[r2SCAN meta-GGA] Sr4IrZn (C2/c): Sr-4d N(EF) per eV per Sr atom = 0.56, Ir-5d N(EF) per eV per Ir atom = 0.24, Zn-3d N(EF) per eV per Zn atom = 0.003